Simulation summary

When a (10$\bar{1}$0)-oriented intermetallic Pd$_{2}$InGa surface (space group P6$_{3}$/mmc, No. 194) (10.8 Å thick) is calculated with PET-OMAD-S (machine-learned potential), the surface energy γ is 1.6 J/m². When the cesium copper arsenide Cs$_{2}$CuAs (space group Cmcm, No. 63) is calculated with PBEsol, the m$_{h}$* (harmonic average over directions) is 0.913 mₑ, the Voigt–Reuss–Hill shear modulus is 5.82 GPa, the isotropic Young's modulus in the Voigt–Reuss–Hill (VRH) scheme is 15.77 GPa, the highest phonon frequency at q = 0 for the cell used in the calculation is 275.2 cm⁻¹, the Poisson's ratio from the Hill-averaged bulk and shear moduli is 0.355 and the longitudinal wave speed c$_{L}$ in a polycrystal is 2.271 km s⁻¹. We ran HSE06 on V$_{\mathrm{Ag}}^{0}$ in intermetallic Au$_{2}$AgAl (space group P4/mmm, No. 123) (vs. pure elements, 32 atoms/cell) (remark: doubtful: it includes the strain energy of another functional's geometry) and found that its defect formation energy is 0.8 eV. We ran r2SCAN+D3(BJ)-ATM on Li$_{\mathrm{i}}^{0}$ in Ga$_{2}$AlB$_{5}$N$_{8}$ (space group Pm, No. 6) (vs. pure elements, 32 atoms/cell) (remark: doubtful: it includes the strain energy of another functional's geometry) and found that its defect formation energy is 3.1 eV. When Sb substituting for P in chalcopyrite MgSiP2 (space group I-42d) (1 in 32) is calculated with r²SCAN, the cell length a is 5.743 Å, the c lattice constant is 10.23 Å, the mean dopant-site bond length (CN = 2) is 2.511 Å and the relative variation of the volume per atom is 1.116 %. We ran PBEsol on the (100) surface of Au4In2SnSb (space group I4/mmm) (8.4 Å film) (remark: doubtful) and found that its density of electronic states g(E) within roughly 0.2 eV on either side of the Fermi level is 0.379 states/eV per atom. When a (10-10) film of Y3Sb2Te (about 11 Å thick ({211} on the underlying cubic axes), with Sc for the outermost Y) is calculated with vdW-DF-cx, the density of electronic states g(E) within roughly 0.2 eV on either side of the Fermi level is 0.699 states/eV per atom. When a vanadium substitutional on Ti in magnesium zirconium titanium oxide Mg$_{2}$ZrTiO$_{6}$ (space group P4mm, No. 99) (1/4 substitution) is calculated with HSE06, the computed electronic gap between occupied and empty levels is 3.686 eV, the total magnetic moment per cell is 1 Bohr magnetons and the largest local magnetic moment (spin contribution) is 0.779 Bohr magnetons. When Ca$_{\mathrm{Rh}}$ in intermetallic Ti$_{2}$Rh (space group I4/mmm, No. 139) (1/9 substitution) is calculated with PBEsol, the substitution energy is 4.6 eV. We ran r²SCAN on Cd$_{\mathrm{Cu}}$ in copper iron tin sulfide Cu$_{2}$FeSnS$_{4}$ (space group I$\bar{4}$2m, No. 121) (1/8 substitution) (remark: not the ground state) and found that its total magnetic moment per cell is 15.05 Bohr magnetons and its largest local magnetic moment (spin contribution) is 3.269 Bohr magnetons. When V$_{\mathrm{Co}}^{0}$ in calcium cobalt manganese germanide CaCoMnGe$_{2}$ (space group I$\bar{4}$m2, No. 119) (25-atom supercell) is calculated with PBEsol, the density of electronic states g(E) within roughly 0.4 eV on either side of the Fermi level is 0.593 states/eV per atom, the spin polarization near the Fermi level is -16.66 %, the total magnetic moment per cell is 12.41 Bohr magnetons and the largest local magnetic moment (spin contribution) is 2.404 Bohr magnetons. When the (100) surface of Ti4TaN4 (space group I4/m) (10.0 Å film) is calculated with r²SCAN, the surface energy γ is 2.5 J/m². We ran rVV10 on an ultrathin sheet of tantalum selenide Ta$_{2}$Se (space group P4/nmm, No. 129) (2 ML) and found that its workfunction is 3.8 eV. We ran HISS+SOC on the (110) surface of AuSnInSe3 (space group Cmcm) (11.5 Å film) and found that its electron affinity is 4.7 eV. We ran PET-MAD-S 1.6 (machine-learned potential) on Ge$_{\mathrm{Al}}$ in intermetallic BaZn$_{3}$Al$_{4}$ (space group P4/mmm, No. 123) (1/16 substitution) and found that its substitution energy is 0.1 eV. We ran r²SCAN on a neutral C interstitial in Co2Pt2Ni3 (space group C2/m) (28-atom cell) and found that its largest displacement of a host atom is 0.161 Å. We ran HSE06 on a (010) slab of calcium rhodium antimonide Ca$_{2}$Rh$_{2}$Sb (space group C2/c, No. 15) (11.3 Å thick) and found that its computed bandgap is 0.0 eV. When the (11-20) surface of Y2TeSe (space group P63/mmc) (4.1 Å film) is calculated with HSE06, the density of electronic states g(E) within roughly 0.2 eV on either side of the Fermi level is 0.582 states/eV per atom. We ran HSE06 on a (110) slab of lanthanum copper oxide La$_{3}$CuO$_{6}$ (ca. 10 Å thick, in the ordered crystal's own setting, outermost O sites occupied by S) and found that its computed direct band gap is 1.540 eV. When the (100) surface of BaSrSi (space group Pnma) (8.4 Å film) is calculated with PBEsol, the electron affinity is 1.9 eV. When Rh substituting for Pd in delafossite PdCoO2 (space group R-3m) (1 in 7) is calculated with r²SCAN, the substitution energy is 0.2 eV. We ran N12-SX on a (100) film of RbMgAgTe2 (about 9 Å thick, with Se for the outermost Te) and found that its computed bandgap is 2.0 eV. We ran SOGGA on Ga substituting for In (next to 4 Au and 2 Ni) in NiAu5In4 (space group P-1) (1 in 12) (remark: doubtful: it includes the strain energy of another functional's geometry) and found that its substitution energy is 0.0 eV. We ran r2SCAN+rVV10 on Cu$_{\mathrm{Ni}}$ (site 1 of 5) in intermetallic Fe$_{3}$CoNi$_{12}$ (space group P4/mmm, No. 123) (4.17% Cu doping) and found that its density of electronic states g(E) within roughly 0.4 eV on either side of the Fermi level is 0.727 states/eV per atom, its spin polarization near the Fermi level is -63.26 %, its total magnetic moment per cell is 39.24 Bohr magnetons and its largest local magnetic moment (spin contribution) is 3.199 Bohr magnetons.